Computed values

- gas-phase DEA channel SnCl3(NH2) + e⁻ → SnCl3⁻ + NH2: ωB97M-V//ωB97X-D3(BJ) (remark: not checked against measurements) minimum energy thermochemically required for the reaction at 0 K -1.06 eV
- isolated slab with 6 metal-atom layers built from bulk antipolar Pbca ZrO2 in the (010) orientation, indices for (a, b, c) = (10.1, 5.3, 5.1) Å, substitutional NH on O sites, 2 per 51 Å² on each side: one-shot HSE06 on r2SCAN+rVV10 orbitals and geometries (remark: this method missed its lab check; sensitive to the arrangement of H; the k-mesh can miss a band edge) bulk-referenced ionization potential (average of the two surfaces) 8.20 eV
- product complex of the vapor-phase ligand redistribution Al(CH3)2Cl + SiH2Cl2 → Al(CH3)Cl2 + SiH2ClCH3, 2S+1 = 1: r2SCAN-D4//ωB97X-D3(BJ) (remark: not checked against measurements) enthalpy relative to the separated reactants at 298 K -118.1 kJ/mol
- Hf in place of one Ir atom 4.6 Å below the stepped Ir(211) surface: r2SCAN+rVV10 on rescaled rev-vdW-DF2 geometries (remark: the same calculation in rev-vdW-DF2 missed its lab check on pure metals) formation energy of substitutional Hf on the Ir site (referenced to the elemental solids) -2.45 eV
- β-Sn (212) twin boundary: DFT-PBEsol (remark: not checked against measurements; may depend on the cell's size; the boundary is a wide layer) separation work 0.95 J m⁻²
- HF on the bare surface of amorphous Al2O3, molecularly adsorbed at 0.90 per nm²: HSE06-D3//r2SCAN+rVV10 (remark: not checked against measurements; one small patch, and a learned potential made the glass; at best metastable, as a reacted form is lower in r2SCAN+rVV10) E_slab+ads − E_slab − E_ads,free -0.84 eV
- (10-10) 180° domain wall in wurtzite AgI, m-plane IDB*, +3% basal-plane biaxial strain: r2SCAN+rVV10 (remark: not checked against measurements) domain wall energy per unit area 4 mJ/m², domain-wall migration barrier per unit area 50.2 mJ/m², electric field that suppresses the barrier to collective motion of the entire domain wall at 0 K 15 MV/cm, polarization difference across the domain wall 37.3 μC/cm²
- WC-type TaN, geometry optimized at the r²SCAN level: LAK + Boltzmann transport with a constant mean free path (remark: not checked against measurements; its Fermi surface is small, so slight doping could change this greatly) Δρ⊥/ρ0 (orbital, averaged over three axes, Bλ = 100 T·nm) 1.9 %, Δρ⊥/ρ0 (orbital, averaged over three axes, Bλ = 1000 T·nm) 150 %, longitudinal Lorentz-force magnetoresistance Δρ/ρ0 (three-axis mean, B × mean free path = 100 T nm) 0.035 %, longitudinal Lorentz-force magnetoresistance Δρ/ρ0 (three-axis mean, B × mean free path = 1000 T nm) 0.70 %
- (110) CuI surface, reaction Cu(CO)* + I* → Cu vacancy + CuI(CO)(g) at a top Cu atom (originally bonded to 3 I), lateral cell area of 1.52 nm²: RPBE//r2SCAN+rVV10 (remark: not checked against measurements; includes a rearrangement of the surface; the vacancy's form may be peculiar to r2SCAN+rVV10) ΔE_des of the etch product 0.63 eV
- H at an interstitial site in low-density amorphous InGaZnO4, ρ = 5.24 g cm⁻³, Zn–H–In bridge in charge state -1, Zn–H 1.83 Å, H–In 1.90 Å, min. H···O separation 2.44 Å: DFT-r2SCAN (remark: a learned potential made the glass; this method's wavenumbers just missed their lab check) frequency of the highest harmonic H mode 1279 cm-1, Bader charge on H -0.47 e
- Mo(CH2CHCH2)4* + O* → Mo(CH2CHCH2)3* + CH2CH(CH2)O* on Mo(110): r2SCAN+rVV10//rev-vdW-DF2 (remark: this method puts whole depositions too far uphill) reaction energy with each species adsorbed separately -2.62 eV
- Ru(0001), with a quarter layer of O in hcp hollows (2×2), surface Ru atom (bonded to 9 Ru, and to N of the adsorbate; 1.2 Å below the adsorbate-free surface's top heavy atom) beside the adsorbed product of the step N2H4 → NHNH2* + H* (N2H4 dissociates at a bond to H), coverage 0.99 per nm²: RPBE ΔSCF on r2SCAN+rVV10 geometries (remark: the product may have lower forms) EB(Ru 3d5/2) (EF = 0, calibrated to one experimental line) 279.69 eV, Ru 3d5/2 relative binding energy (substrate line set to zero) -0.31 eV
- Ru(0001)/amorphous HfO2/Ru(0001) stack, O atom (bonded to 3 Hf at 2.15 to 2.20 Å and 1 Ru at 2.17 Å; 2.2 Å into the amorphous HfO2 from the electrode's outer plane) in a stack: PBEsol ΔSCF on r2SCAN geometries (remark: atoms' shifts narrowly missed their lab check; one small model of the interface; the stack has a lower, rebuilt form; the shift's zero is unsure by a few tenths of an eV) O 1s peak shift toward higher binding energy from the average position in a-HfO2 at 3 to 5.5 Å from the metal surface 0.03 eV, initial-state contribution to the O 1s core-level shift relative to the mean line in the amorphous HfO2 at 3 to 5.5 Å from the metal 0.56 eV, screening contribution to the O 1s binding energy shift relative to the average at 3–5.5 Å from the metal in amorphous HfO2 -0.53 eV
- non-crystalline In-Zn oxide of metal composition In:Zn = 1:1, In atom (bonded to 5 O; 3.51 Å from the defect) at an O vacancy (charge 0; the missing O was bonded to 1 In and 3 Zn; nearest metals Zn at 1.5 Å, Zn at 1.7 Å, Zn at 1.7 Å, Zn at 2.7 Å and In at 3.0 Å): HSE06 on r2SCAN geometries (remark: such values missed their lab check, which had only other elements; a learned potential made the glass; it may ionize in a larger cell; includes a lasting rearrangement of the glass) ¹¹⁵In NQCC (C_Q) 192 MHz
- Al/Ni-terminated D513 Ni2Al3(10-10) with a flat, clean surface, terminated with the top layer 1.16 Å above the next (Al/Ni) layer, (1×1) surface cell: DFT-r2SCAN (remark: not checked against measurements) interband reflection probability of electrons 0.31
- hydroxylated (-111) face of monoclinic-phase HfO2 with singly coordinated OH at 2.3 nm⁻² and bridging OH at 2.3 nm⁻², band of the skeletal bend at C bonded to two C and N (mixed with the Hf-N stretch of NH bonded to C and Hf; skeletal bend at Hf bonded to N and six O; the 4th highest in wavenumber of 4 such; one mode per cell) at the reacting site after the step OH* + aniline → NHPh* + H2O, lateral cell size 1.3 nm²: rev-vdW-DF2 (remark: such values missed their lab check in r2SCAN+rVV10; the product may have lower forms; less sure, as it couples to atoms that were held) harmonic vibrational frequency 352 cm-1
- isolated Zr⁰–Te⁰ atom pair, lowest-energy electronic solution found, head-on encounter, energy as ECM: scalar-relativistic Hartree-Fock (remark: not checked against measurements) distance of closest approach at 1000 eV 0.706 Å, distance of closest approach at 3000 eV 0.500 Å
- Si(110):H with one Si–H bond per top-layer atom, reaction Si-H* + aniline → Si-NHPh* + H2, 10 Pa gas pressure, 1.25 nm² cell: transition-state theory on ωB97M-V//r2SCAN+rVV10 (remark: r2SCAN+rVV10 missed its lab check on sticking probabilities; with estimated vibrations) Arrhenius activation energy at 250 °C, relative to the adsorbed state 2.26 eV, log10(k/s⁻¹) from the adsorbed state at 250 °C -10.3, log10 of the reverse rate constant in s⁻¹ at 250 °C -9.0, log10 of the probability of reaction per gas-surface collision at 250 °C -22.3
- isolated Fe⁰–Sr⁰ atom pair, lowest-energy electronic solution found, head-on encounter, energy as ECM: scalar-relativistic MP2 (remark: not checked against measurements; far from CCSD(T), as second order isn't enough) distance of closest approach at 10 eV 1.392 Å, distance of closest approach at 30 eV 1.228 Å
- gas-phase reaction Rh(acac)(cod) → Rh(cod) + acac, acac: acetylacetonate, cod: 1,5-cyclooctadiene: r2SCAN-D4//PBE0-D3(BJ) (remark: not checked against measurements) ΔH_298K of reaction 429.3 kJ/mol
- amorphous SiO2 with 4.1 OH/nm², bis(ethylcyclopentadienyl)ruthenium adsorbed on a full inhibitor layer of dichlorodimethylsilane (bound by SiMe2Cl2 + H* → SiC2H6Cl* + HCl; 2.8 per nm²), lateral cell area: 1.45 nm²: r2SCAN+rVV10 (remark: not checked against measurements; one patch of a glass that a learned potential made; the slab has a lower form) molecular adsorption energy (negative if bound) -0.62 eV
- Ge (Fd-3m), intrinsic stacking fault on (111), 2% in-plane biaxial tension (strain): DFT-r2SCAN (remark: not checked against measurements) planar fault energy 97.5 mJ/m²
- gas-phase dissociation tBuCHO⁺ → CH3C(CH2)(CH3)CHO + H⁺, parent molecule: 2,2-dimethylpropanal: ωB97M-V//ωB97X-D3(BJ) (remark: not checked against measurements) dissociation energy (T = 0 K) 8.41 eV
- an isolated pair of neutral Kr and Sn atoms, lowest electronic state found, spin-unrestricted: scalar-relativistic r2SCAN ⟨S²⟩ at 1.3 Å 2.01, ⟨S²⟩ at 1.4 Å 2.01, ⟨S²⟩ at 1.5 Å 2.01, ⟨S²⟩ at 1.6 Å 2.01, ⟨S²⟩ at 1.8 Å 2.01, ⟨S²⟩ at 2 Å 2.01
- an isolated pair of neutral O and Y atoms, lowest electronic state found: scalar-relativistic r2SCAN HOMO level at 0.45 Å separation -3.61 eV, HOMO level at 0.5 Å separation -3.40 eV, HOMO level at 0.6 Å separation -2.83 eV, HOMO level at 0.7 Å separation -3.10 eV, HOMO level at 0.8 Å separation -1.75 eV, HOMO level at 0.9 Å separation -2.50 eV
- gaseous GaMeBr, name: bromo(methyl)gallium: ωB97M-V//ωB97X-D3(BJ) gallium 4s content of the orbital vacated by vertical electron removal 30 %, gallium 4p content of the orbital vacated by vertical electron removal 26 %, carbon 2p content of the orbital vacated by vertical electron removal 16 %, bromine 4p content of the orbital vacated by vertical electron removal 16 %, fraction of the vertically ionized orbital outside the occupied free-atom shells 7 %, RMS radius of the orbital vacated by vertical ionization 2.0 Å
- zinc blende Si0.5Ge0.5 (F-43m), Cu interstitial, ordered alloy, lowest-energy configuration for each charge state: DFT-r2SCAN (remark: not checked against measurements) relaxation volume in charge state 0 6.9 Å^3, slope of the defect formation energy versus biaxial strain in the (001) plane (tensile positive) for charge state 0 -47 meV/%, formation energy change per unit tensile strain under [110] uniaxial stress, defect charge 0 -23 meV/%
- the gas-phase dissociation ZrCl2(OH)2 → ZrCl2(OH) + OH: CCSD(T)//ωB97X-D3(BJ) (remark: not checked against measurements) bond dissociation energy D_0 5.44 eV
- gas-phase dissociative electron attachment e⁻ + CH2=C=O → CH2C⁻ + O, parent molecule: ketene: ωB97M-V//ωB97X-D3(BJ) (remark: not checked against measurements) minimum energy thermochemically required for the reaction at 0 K 6.85 eV
- amorphous In-Ga-Zn-O (In:Ga:Zn = 3:1:2), In atom (bonded to 6 O; 2.77 Å from the defect) at interstitial H (charge -1; as a hydroxyl; nearest metals In at 2.7 Å, In at 2.8 Å, In at 2.8 Å, Ga at 2.9 Å and Zn at 3.3 Å): LAK on r2SCAN geometries (remark: such values missed their lab check, which had only other elements; a learned potential made the glass; it may ionize in a larger cell; metals trap two of the electrons, and in HSE06 such forms are almost never as stable as charge +1) ¹¹⁵In NQCC (C_Q) 158 MHz
- amorphous In-Ga-Zn-O (In:Ga:Zn = 10:1:1), O atom (bonded to 3 In; 3.23 Å from the defect) at an O vacancy holding one H (charge -1; as H on metal; the missing O was bonded to 3 In; nearest metals In at 2.1 Å, In at 2.2 Å, In at 2.3 Å, In at 2.6 Å and In at 3.6 Å): HSE06 on r2SCAN geometries (remark: such values missed their lab check; a learned potential made the glass; it may ionize in a larger cell; metals trap two of the electrons, and in HSE06 such forms are almost never as stable as charge +1) C_Q(¹⁷O) 3.94 MHz
- amorphous In-Ga-Zn-O (In:Ga:Zn = 1:3:2), O atom (bonded to 2 Ga and 1 Zn; 2.85 Å from the defect) at interstitial H (charge +1; as a hydroxyl; nearest metals Ga at 2.3 Å, Zn at 2.4 Å, Ga at 3.3 Å, Zn at 3.3 Å and Zn at 3.4 Å): DFT-r2SCAN (remark: such values missed their lab check; a learned potential made the glass) C_Q(¹⁷O) 6.24 MHz, quadrupolar asymmetry 0.53